Zn3CdTe4 (P-43m) by PET-OMAD-S (machine-learned potential) → energy of mixing from ZnTe and CdTe in the F-43m structure 9.344 meV/atom